the (110) Be₂TeSe surface (I4̄2d) was studied in r²SCAN+rVV10, where its surface formation energy equals 0.62 J m⁻².

Within r²SCAN, the (110) surface of Ta3O6N (Cm) is found to have a surface formation energy of 1.08 J m⁻².

the (001) Sn₂Ag₆Nb₃Ti₂Mg₄Li₃ surface (P4/mmm) was studied in r²SCAN, where its surface formation energy equals 0.82 J m⁻².

Within r²SCAN, the (100) surface of Ta8CN7 (Fm-3m) is found to have a surface formation energy of 1.22 J m⁻².

Within r²SCAN, the (101̄2) Sn₃Ti₅ surface (P6₃/mcm) is found to have a surface formation energy of 1.48 J m⁻².

the (201̄) In₃AsTe₃ surface (Cm) was studied in r²SCAN+rVV10, where its surface formation energy equals 0.49 J m⁻².

The (102) surface of Li2Zn3GeP4 (I-42m) was studied in r²SCAN, where its surface formation energy equals 0.69 J m⁻².

the (001) Pt₄BeS₅ surface (I4̄m2) was studied in r²SCAN, where its surface formation energy equals 1.17 J m⁻².